Simulation summary

DFT (r2SCAN) predicts that a neutral Sn-on-Ca antisite (Sn_Ca) (next to 12 Au and 4 Sn) in Ca3Au8Sn3 in P-1, No. 2 (relative to the pure elements, supercell of 28 atoms) has an E_f of 2.72 eV.
hybrid DFT (HSE06) predicts that As substituting for Se in Ag2ZnGeSe4 in I-4 (1 in 16) has a length of lattice vector a of 6.018 Å, a c-axis length of 11.09 Å, a ⟨d_NN⟩ (dopant site, 4-fold coordination) of 2.508 Å and a ΔV/V (per-atom volumes) of -0.164 %.
DFT (r2SCAN) gives the (001) surface of K2HgCl4 in C2/m (13.8 Å film) a theoretical electronic band gap of 3.18 eV.
HISS+SOC predicts that a sheet of ordered GaTe0.5S0.5 in P6_3mc, No. 186 (1 ML) (remark: doubtful) has an electron affinity χ of 3.42 eV.
DFT (r2SCAN) predicts that Mn4Fe2PtNi3(110) surface in P4mm, No. 99 (6.0-Å-thick slab) has a surface energy per unit area of 1.97 J m⁻².
AM05 predicts that a neutral missing Bi atom (v_Bi) (site 1 of 2) in KBi2SbO6 in R3, No. 146 (relative to the pure elements, supercell of 40 atoms) (remark: doubtful: it includes the strain energy of another functional's geometry) has an E_f of 4.92 eV.
hybrid DFT (HSE06) gives FeRh5Ga4(101) surface in P4/mmm, No. 123 (11.7-Å-thick slab) (remark: doubtful) an electron work function of 3.91 eV.
hybrid DFT (HSE06) predicts that the (010) surface of Pb2Sn2HgS5 in Cm (8.3 Å film) has an electron affinity χ of 3.04 eV.
DFT (r2SCAN) predicts that CoIrSi4 in P4/mmm, No. 123 has a DOS within ~0.4 eV of E_F of 0.286 states/eV per atom.
DFT (r2SCAN) predicts that a neutral S vacancy (site 1 of 2) in Cd3S2Te in P3m1 (24-atom cell) has an average displacement of first-nearest-neighbor atoms away from the defect site of -0.200 Å and a greatest distance moved by any host atom of 0.822 Å.
r²SCAN+SOC gives TaMo10(100) surface in C2/m, No. 12 (5.6-Å-thick slab) a surface energy per unit area of 3.53 J m⁻².
rVV10+SOC predicts that the (001) surface of NbAu2 in I4/mmm (12.1 Å film) (remark: doubtful) has a DOS within ~0.2 eV of E_F of 0.842 states/eV per atom.
DFT (PBEsol) gives Ti3Co2Li3 in P-62m a DOS within ~0.4 eV of E_F of 0.801 states/eV per atom.
DFT (PBEsol) predicts that a Zn atom occupying a Mo lattice site (Zn_Mo) in MoAl5 in R-3c, No. 167 (site fraction 1/8) has a ΔE_sub of 2.74 eV.
DFT (PBEsol) gives the (10-10) surface of Ca3IrIn3Ge2 in P-62m (12.6 Å film) a surface energy per unit area of 0.96 J m⁻².
PBEsol+DMFT gives a neutral Pd-on-Ag antisite (8-fold site) in PdAgO3 in Cmmm (30-atom cell) a max. long-lived d moment (PM state) of 1.031 μB and a highest instantaneous on-site magnetic moment of the d electrons of 1.388 μB.
HISS+SOC gives Ba3Cu2Si4(001) surface in C2/m, No. 12 (8.7-Å-thick slab) a theoretical electronic band gap of 0.00 eV.
PET-MAD-S 1.6 (machine-learned potential) gives Tl3OAt in P6_3/mmc, No. 194 (remark: without LO-TO splitting) an ω_max(Γ) of 304 cm^-1.
DFT (r2SCAN) gives Sr2Mo3WS12 in C2, No. 5 a m_e* of 0.51 m_e.
BEEF-vdW predicts that MgRhPdZn in F-43m, No. 216 has a DOS within ~0.4 eV of E_F of 0.315 states/eV per atom.
rev-vdW-DF2 gives the (010) surface of CdHgSe2 in Cm (8.7 Å film) an electron affinity χ of 4.57 eV.
MACE-MPA-0 (machine-learned potential) gives Al5P2Sb3 in Imm2 a B_0 of 66 GPa.
optB88-vdW gives SrPt4Ga2(001) surface in P4_2/mnm, No. 136 (6.0-Å-thick slab) a DOS within ~0.2 eV of E_F of 0.520 states/eV per atom.
DFT (LDA) predicts that a Ce atom occupying a W lattice site (Ce_W) in 2H-tungsten diselenide (site fraction 1/8) (remark: doubtful: it includes the strain energy of another functional's geometry) has a ΔE_sub of 0.81 eV.
DFT (PBEsol) gives Ba2AuCu(11-20) surface in R3m, No. 160 (6.8-Å-thick slab) a surface energy per unit area of 0.58 J m⁻².
EAM (force field) gives Ni3Fe4Cu in Cmmm a B_0 of 133 GPa.
DFT (PBEsol) gives CaMnF6 in C2/m, No. 12 a mean atomic volume of 15.4 Å³/atom.
MACE-MPA-0 (machine-learned potential) gives an Au atom occupying a Pt lattice site (Au_Pt) in filled skutterudite ThPt4Ge12 (site fraction 1/8) a ΔE_sub of 1.39 eV.
DFT (r2SCAN) gives Zn substituting for Al (6-fold site) in Cu2Al3 in P-3m1 (1 in 18) a length of lattice vector a of 4.102 Å, a c-axis length of 4.980 Å, a ⟨d_NN⟩ (dopant site, 6-fold coordination) of 2.503 Å and a ΔV/V (per-atom volumes) of -0.146 %.
DFT (PBEsol) gives Sr2AlO4(001) surface in I4/mmm, No. 139 (6.2-Å-thick slab) a theoretical electronic band gap of 0.00 eV.
DFT (r2SCAN) predicts that a Ni atom occupying an Ag lattice site (Ni_Ag) (site 7 of 8) in AuAg8In3 in P3m1, No. 156 (site fraction 1/32) (remark: doubtful) has a ΔE_sub of 0.81 eV.
r²SCAN+D4 gives BaAgAuF12 in Pmm2 (remark: doubtful: it includes the strain energy of another functional's geometry) a mixing energy relative to BaAu2F12 and BaAg2F12 in the P-4m2 structure of -1.344 meV per atom.